Computed values

Formula; Case; Theory; Mean bond length from Ta to the ligand's sulfuryl O [Å]; Mean bond length from Ta to hydroxide [Å]; Mean bond length from Ta to water [Å]; Number of hydrogen bonds donated to the outer waters; Number of hydrogen bonds accepted from the outer waters
aqueous [Ta(H2NSO3)(OH)4(H2O)]; "octahedral, singlet, ligand bound by 1 sulfuryl O; ligand, in any protonation state: sulfamate"; B3LYP-D4/C-PCM with 12 explicit outer waters; 2.267; 1.931; 2.155; 6; 5